Calculated properties

[RPBE] RhPb2 [I4/mcm], (101) surface, 4.4 Å film (remark: doubtful: it includes the strain energy of another functional's geometry): γ_surf = 0.43 J m-2
[GGA-PBEsol] (100) TlSe-type TlInS₂ surface, 11.6 Å film: γ_surf = 0.20 J m-2
[GGA-PBEsol] CoCu [P-6m2], (11-20) surface, 7.4 Å film: γ_surf = 2.30 J m-2
[PET-OMat-S (machine-learned potential)] (110) B2 AlPd surface [Pm3̄m], 4.3 Å film: γ_surf = 1.14 J m-2
[r2SCAN meta-GGA] (112̄0) wurtzite InP surface [P6₃mc], 8.4 Å film: γ_surf = 0.64 J m-2; vs measured: InP (F-43m): surface energy 0.86 J/m² ((110) face, fracture surface energy)
[MEAM (force field)] CoPd [R-3m], (10-10) surface, 3.8 Å film: γ_surf = 1.90 J m-2
[MS2] (112̄0) Cd₂SeTe surface [P3m1], 4.5 Å film (remark: doubtful: it includes the strain energy of another functional's geometry): γ_surf = 0.22 J m-2
[vdW-DF-cx] VNbS4 [Cmmm], (010) surface, 4.1 Å film (remark: doubtful: it includes the strain energy of another functional's geometry): γ_surf = 0.90 J m-2
[DFT-LDA] (001) SnC surface [Fm3̄m], 9.5 Å film (remark: doubtful: it includes the strain energy of another functional's geometry): γ_surf = 0.91 J m-2
[GGA-PBEsol] (0001) dhcp Al surface, 11.7 Å film: γ_surf = 0.97 J m-2; vs measured: Al (Fm-3m): mean surface energy 1.1 J/m² (300 K, approximate)
[r2SCAN meta-GGA] Ti3Pd5 [P4/mmm], (110) surface, 9.3 Å film (remark: doubtful: it includes the strain energy of another functional's geometry): γ_surf = 1.66 J m-2
[GGA-PBE] In3Al2As4Sb [Cm], (010) surface, 4.3 Å film (remark: doubtful: it includes the strain energy of another functional's geometry): γ_surf = 0.40 J m-2
[GGA-PBE] LiCuBr2 [Pmn21], (100) surface, 4.0 Å film (remark: doubtful: it includes the strain energy of another functional's geometry): γ_surf = 0.07 J m-2
[GGA-PBE] (112̄0) wurtzite CdS surface [P6₃mc], 12.6 Å film: γ_surf = 0.32 J m-2
[GGA-PBE] (112̄0) ScAlN₂ surface [P3m1], 6.7 Å film (remark: doubtful: it includes the strain energy of another functional's geometry): γ_surf = 1.54 J m-2
[r2SCAN meta-GGA] YScN2 [P4/nmm], (100) surface, 6.7 Å film: γ_surf = 2.28 J m-2
[r²SCAN+rVV10] (001) cubic ZrN surface, 6.8 Å film (remark: doubtful: it includes the strain energy of another functional's geometry): γ_surf = 1.83 J m-2
[MACE-MPA-0 (machine-learned potential)] SnCdTe2 [R-3m], (11-20) surface, 4.4 Å film: γ_surf = 0.09 J m-2
[SevenNet-l3i5+D3(BJ) (machine-learned potential)] Li2TaNbO6 [R-3], (11-20) surface, 7.7 Å film: γ_surf = 1.35 J m-2
[r²SCAN+rVV10] (001) Ni₃Ga₄ surface [C2/m], 9.1 Å film: γ_surf = 1.50 J m-2
[GGA-PBE] Al5InP6 [Cm], (010) surface, 11.7 Å film (remark: doubtful: it includes the strain energy of another functional's geometry): γ_surf = 0.88 J m-2
[GGA-PBEsol] NiAg3 [Pm-3m], (111) surface, 11.3 Å film: γ_surf = 1.17 J m-2
[r2SCAN meta-GGA] (112̄0) CaCuP surface [P6₃/mmc], 6.1 Å film (remark: doubtful: it includes the strain energy of another functional's geometry): γ_surf = 1.26 J m-2
[GGA-PBEsol] NbWO4 [Cmmm], (010) surface, 10.5 Å film: γ_surf = 1.34 J m-2
[DFT-LDA] (112̄0) Cd₃Se₂Te surface [P3m1], 4.5 Å film (remark: doubtful: it includes the strain energy of another functional's geometry): γ_surf = 0.31 J m-2
[PBE+D3] (112̄0) MgCdTe₂ surface [R3m], 9.3 Å film (remark: doubtful: it includes the strain energy of another functional's geometry): γ_surf = 0.38 J m-2
[PET-OMat-S (machine-learned potential)] Mg4PdZn [C2/m], (100) surface, 20.2 Å film: γ_surf = 0.66 J m-2
[GGA-PBE] (001) ScBN₂ surface [C2/m], 14.6 Å film: γ_surf = 0.47 J m-2
[GGA-PBE] rock-salt TaC [Fm-3m], (110) surface, 11.1 Å film: γ_surf = 3.25 J m-2; vs measured: TaC (phase not stated): mean surface energy 1.29 J/m² (1373 K)
[GGA-PBEsol] Ti2AlSi3 [Amm2], (010) surface, 3.6 Å film: γ_surf = 2.24 J m-2
[r2SCAN meta-GGA] (100) Hf₂TiN₃ surface [C2/m], 13.2 Å film (remark: doubtful: it includes the strain energy of another functional's geometry): γ_surf = 1.79 J m-2
[r2SCAN meta-GGA] (001) β-TaNO surface, 7.7 Å film: γ_surf = 1.80 J m-2